compound & symmetry & system & method & remark & maximum zone-center phonon frequency (no LO-TO splitting) [cm^-1] \\
\hline
SnHfSi₂O₈ & No. 6 & - & MACE-MPA-0 (machine-learned potential) & without LO-TO splitting & 853 \\
Ga₃PAs₂ & No. 8 & uniaxial strain ∥ [010]: -2% & DFT-PBE & without LO-TO splitting & 347 \\